Calculations on the reaction 5 Mo(N(CH3)2)4(g) + 3 SiH4(g) → Mo5Si3(s) + 16 HN(CH3)2(g) + 4 CH3NCH2(g) with CCSD(T) with measured sublimation enthalpies and rev-vdW-DF2's formation energy of the solid yield a ΔH(298 K) of reaction of -10.34 eV.
With PBEsol ΔSCF on HSE06 geometries, we obtain for a Ga atom (bonded to 1 F at 1.84 Å and 3 N at 1.92 to 1.94 Å; bonded to the added F; 1.0 Å into the GaN from the interface at the Ga face (0001) of GaN) at a Ga dangling bond (backed by three N) with added F (charge 0; 0.2 Å into the GaN from the interface at the Ga face (0001) of GaN) in a stack of (0001) GaN capped with Al₂SiO₅ (remark: atoms' shifts narrowly missed their lab check; one small model of the interface) a Ga 2p core-level shift (CLS) from the mean binding energy inside the GaN in the absence of the defect of 0.47 eV, an initial-state Ga 2p CLS vs. the mean line of the defect-free GaN interior of 0.13 eV and a final-state contribution to the Ga 2p binding-energy shift relative to the mean line inside defect-free GaN of 0.34 eV.
With optB88-vdW on rev-vdW-DF2 geometries, we obtain for an ordered monolayer of the alcohol C10H5F17O (R-OH → RO* + ½ H2, R = 1H,1H,2H,2H-perfluorodecyl) on bare Ru(0001) (2.27 molecules per nm², 1 per cell) (remark: not checked against measurements; noisy by about 0.05 eV) a work function of the bare surface of 5.32 eV.
Calculations on an ordered monolayer of the thiol C11H25NS (R-SH → RS* + ½ H2, R = 11-aminoundecyl) on pristine RuAl(110) (5.32 molecules per square nanometre, with 2 in the computational cell) with optB88-vdW on rev-vdW-DF2 geometries (remark: this kind of calculation missed its lab check; r2SCAN+rVV10's magnetism here may be an artefact; such changes were mostly too negative; noisy by about 0.05 eV) yield a Φ_coated − Φ_uncoated of -0.70 eV.
Calculations on F migration by the interstitial mechanism in rock-salt TaC (space group Fm-3m) (path: the lowest for long-range travel) with DFT (r2SCAN) (remark: not checked against measurements) yield a ΔP_min, lowest principal value of the transition-state elastic dipole tensor less the orientational average of the ground-state one (P > 0 for expansion) of 1.5 eV, an intermediate principal component of the activation elastic dipole, saddle point minus orientation-averaged ground state (positive if it expands the crystal) of 1.5 eV and a max. principal value of the migration dipole tensor, transition state minus orientational average of the ground state (> 0 for expansion) of 2.7 eV.
Calculations on CoCl on Al/Co-terminated CoAl(110) with 5.5 preadsorbed C₂H₅ per nm² (A = 0.91 nm²) with rev-vdW-DF2 (remark: the program warned about an electronic state; the search may have missed a lower arrangement of the layer) yield a shortest Co-Al distance (adsorbate Co, surface Al) of 2.29 Å, a minimum Co-Co bond length between adsorbate and surface of 2.50 Å, a shortest Cl-Co distance (adsorbate Cl, surface Co) of 2.36 Å and an intra-adsorbate Co–Cl bond length of 2.18 Å.
With PW6B95-D3(BJ)//ωB97X-D3(BJ), we obtain for the gas-phase conversion of MoOF₄ to MoO(SiHCl₂)F₃ via silylation by SiH₂Cl₂ with release of HF (remark: not checked against measurements) a ΔrH(298 K) of 86.5 kJ/mol.
With ωB97X-D3(BJ), we obtain for the gas-phase protolysis Ir(acac)(CO)2 + (CH3)3CNH2 → Ir((CH3)3CNH)(CO)2 + Hacac (Hacac: acetylacetone (enol), acac: acetylacetonate) a new Ir–N bond length in the first product of 1.91 Å, a BO_Mayer(Ir–N) of the new bond in product 1 of 1.13, a Hirshfeld atomic charge of iridium in product 1 of 0.07 e, a length of the new hydrogen–oxygen bond in the second reaction product of 1.01 Å and a MBO(H–O) for the new bond in the second product of 0.86.
With ωB97X-D3(BJ), we obtain for gaseous PdCpH (name: (cyclopentadienyl)hydridopalladium) a ZPE of 2.471 eV.
With r²SCAN+rVV10, we obtain for a slab model of the monoclinic HfO₂ (001) surface (P21/c, free-standing, 6 cation layers) (p(2×1), clean surfaces, 2 substitutional Lu at Hf sites with 1 O vacancy per 53 Å² cell, dopants in the middle of the film) (remark: not checked against measurements) a mean change on doping in the bond vectors of cation layer 1, counted from the surface, mean of both faces of 0.04 Å, a mean change on doping in the bond vectors of cation layer 2, counted from the surface, mean of both faces of 0.08 Å and a mean change on doping in the bond vectors of cation layer 3, counted from the surface, mean of both faces of 0.26 Å.
Calculations on perovskite BaTiO₃ with 1 Ba replaced by La and 1 Ti by Sc in a supercell of 8 formula units (stress-free crystal modeled by one SQS with R3m symmetry, pseudocubic lattice constants a ≤ b ≤ c) with r²SCAN+rVV10 (remark: not checked against measurements; includes local shifts around the defects) yield a site-averaged Ti polar displacement δa of 0.094 Å, a mean polar displacement Δ_Ti along b of 0.094 Å and an average Ti polar off-centering along c of 0.094 Å.
With PBEsol on HSE06 geometries, we obtain for interstitial H (charge -1; 2.3 Å into the GaN from the interface at the N face (000-1) of GaN; nearest its centre are H at 0.0 Å, Ga at 1.8 Å and Ga at 1.8 Å) in a stack of pseudomorphic Al0.25Ga0.75N on GaN(0001) (remark: atoms' shifts narrowly missed their lab check; one small model of the interface; the alloy is an ordered stand-in) a defect-induced initial-state Ga 2p binding-energy shift averaged over 3 atoms 1.8 Å from the defect center of -0.65 eV, a defect-induced initial-state N 1s binding-energy shift averaged over 3 atoms 2.3 Å from the defect center of -0.49 eV, an average initial-state N 1s BE shift due to the defect for the 2 atoms in the lower-valued of 2 groups 2.4 Å from its center of -0.74 eV, a defect-induced initial-state N 1s binding-energy shift for one atom 2.4 Å from the defect center (higher-valued of 2 site types at that distance) of -0.71 eV, a defect-induced initial-state Ga 2p binding-energy shift averaged over 3 atoms 2.6 Å from the defect center of -0.31 eV and a defect-induced initial-state Ga 2p CLS of a single atom at 3.7 Å from the centre of the defect of -0.41 eV.
With DFT (r2SCAN), we obtain for the 11 non-hydroxyl O atoms (those within 4 Å of the defect) at interstitial H (charge -1; as a hydroxyl; nearest metals Zn at 2.2 Å, Zn at 2.4 Å, Zn at 2.5 Å, In at 3.0 Å and In at 3.1 Å) in amorphous In-Ga-Zn oxide (In:Ga:Zn = 3:2:1) (remark: not checked against measurements; a learned potential made the glass; the structure isn't a minimum in HSE06; it may ionize in a larger cell; metals trap two of the electrons, and in HSE06 such forms are almost never as stable as charge +1; without the cell's charged background, about 0.2 eV higher per unit of positive charge) a mean initial-state O 1s core-level shift (CLS) in binding energy vs. the same atoms without the defect of 0.01 eV.
Calculations on an In atom (with a share of the trapped electrons; neighbours O at 2.17, 2.18, 2.20 and 2.26 Å; H at 2.12 Å; nearest metal In at 2.69 Å; 1.79 Å from the defect) at an O vacancy holding one H (charge -1; as H on metal; the missing O was bonded to 4 In; nearest metals In at 1.8 Å, In at 2.1 Å, In at 2.5 Å, In at 2.5 Å and Ga at 3.4 Å) in amorphous InGaZnO_x (In/Ga/Zn molar ratio 4/1/1) with DFT (r2SCAN) (remark: such values missed their lab check, which had only other elements; a learned potential made the glass; it may ionize in a larger cell; metals trap two of the electrons, and in HSE06 such forms are almost never as stable as charge +1) yield a ¹¹⁵In nuclear quadrupole coupling constant (C_Q) of -188 MHz and an asymmetry parameter η of the electric field gradient tensor of 0.15.
Calculations on a free-standing 1.27 nm diameter [001] nanowire of tetragonal TiAl (space group P4/mmm) (Miller indices of the 4-atom cell, 32 atoms per periodic unit, composition Al₁₆Ti₁₆) with RPBE on rescaled r²SCAN geometries (remark: not checked against measurements) yield an E − E_bulk per atom at 0 K of 0.570 eV/atom and an energy relative to bulk, normalised to the nominal surface area (T = 0 K) of 1.76 J/m2.
With r²SCAN+rVV10, we obtain for an adatom of Si on free-standing monolayer phosphorene (remark: such values missed their lab check) a (0/+1) donor level above the valence band of -0.10 eV, a (0/+1) donor level below the conduction band of 1.13 eV and an absolute (+1/0) transition level (vacuum level = 0) of -5.29 eV.
Calculations on substitutional iron on the aluminum site in cubic ordered Ga₀.₂₅Al₀.₇₅P (space group P4̄3m) (ordered alloy, elemental reference states for all atomic chemical potentials) with hybrid DFT (HSE06) (remark: a hybrid suits this metal reservoir poorly; not checked against measurements) yield a defect formation energy E^f for a mid-gap Fermi level of 1.63 eV, a stable charge state q at midgap EF of -1 e, a formation energy at the VBM for charge state 0 of 1.77 eV and a formation energy at the VBM for charge state -1 of 2.79 eV.
With RPBE at r²SCAN's lattice, we obtain for F on O's site next to Sn on Si's site in alpha-quartz SiO2 (space group P3221) (charge 0, C1 symmetry) a F–Si bond length at the defect of 1.594 Å.
With HISS, we obtain for a pair made of substitutional vanadium on the silicon site and a vacant silicon site in 4H-SiC (space group P6₃mc) (hk configuration on Si sites, total magnetic moment 1 μ_B for q = 0 and 2 μ_B for q = -1) (remark: the same atoms are lower as another defect; the spin is unsure; may be a broken-symmetry spin state; such values missed their lab check) a lattice relaxation energy in charge state 0, starting from the relaxed structure of charge state -1 of 0.31 eV, a Huang–Rhys factor in charge state 0, starting from the geometry of charge state -1 of 4.6, an effective vibrational energy ħΩ of the charge 0 state along the 0/-1 configuration coordinate of 56 meV, a lattice relaxation energy in charge state -1, starting from the relaxed structure of charge state 0 of 0.30 eV, a Huang–Rhys factor in charge state -1, starting from the geometry of charge state 0 of 4.7 and an effective vibrational energy ħΩ of the charge -1 state along the 0/-1 configuration coordinate of 53 meV.
With DFT (r2SCAN), we obtain for an In atom (bonded to 6 O; 3.29 Å from the defect) at interstitial H (charge -1; as H on metal; nearest metals In at 1.9 Å, In at 2.0 Å, In at 2.9 Å, In at 3.1 Å and In at 3.3 Å) in amorphous In-Zn oxide (In:Zn = 5:1) (remark: such values missed their lab check, which had only other elements; a learned potential made the glass; usually not the lowest form at this charge; includes a lasting rearrangement of the glass) a ¹¹⁵In nuclear quadrupole coupling constant (C_Q) of -129 MHz and an asymmetry parameter η of the electric field gradient tensor of 0.44.
With HSE06 on r²SCAN+rVV10 geometries, we obtain for antipolar orthorhombic (Pbca) Hf0.5Zr0.5O2 with Zn on 6.25% of the cation sites and W on 6.25% of the cation sites (stress-free, one quasi-random Hf14Zr14Zn2W2O64 cell) (remark: not checked against measurements) a computed band gap Eg (counting any defect levels) of 3.88 eV.
Calculations on one impact of a neutral 5 eV H atom on structurally rearranged model of a-Si₃N₄ with F and NH species (normal incidence, aim point 0.1 Å from the highest-lying Si, line–atom distances 0.69 Å (F, 0.6 Å above top) and 0.10 Å (Si, 0.8 Å below top), 0 K slab, at the peak of the force on the projectile) with r²SCAN+rVV10 on r²SCAN geometries (remark: not checked against measurements; one trajectory, not a mean; a learned potential made the glass) yield a potential energy relative to the slab at rest and the projectile at infinity of 3.78 eV.
With rev-vdW-DF2 on r²SCAN+rVV10 geometries, we obtain for the reaction Nb-O + CH3OH → Nb-OCH3 + H-O of one molecule with one Nb-O bond in a-Nb₂O₅ (one representative bond, d(Nb–O) = 2.15 Å, forming ∠Nb–O–Nb = 118° and 131°, attacked Nb bound to 6 O, leaving O to 3 Nb) (remark: barely checked against measurements; a learned potential made the glass; other bonds change too; probably about 0.2 eV too low, to judge by coupled cluster on molecules; the search is unsure in glasses with a metal; includes the molecule's move from another atom, where it may react more easily; the attacked bond doesn't fully break) an activation energy relative to the molecule's lowest-energy state next to the bond of 1.43 eV.
With HSE06 on r²SCAN geometries, we obtain for an In atom (neighbours O at 2.11, 2.15, 2.18, 2.26, 2.27 and 2.51 Å; nearest metal In at 3.16 Å; 5.72 Å from the defect) at an O vacancy holding one H (charge 0; as H on metal; the missing O was bonded to 1 Ga and 2 Zn; nearest metals Zn at 1.8 Å, Ga at 1.9 Å, Zn at 2.0 Å, Zn at 2.7 Å and Zn at 3.3 Å) in amorphous InGaZnO₄ (remark: a learned potential made the glass; it may ionize in a larger cell; this form is never the stable one in HSE06) a s-orbital spin population in the atom's PAW sphere of 0.001 electrons, a spin-up minus spin-down p occupancy of the atom's PAW sphere of 0.000 electrons and a d spin density integrated over the atom's PAW sphere of 0.000 electrons.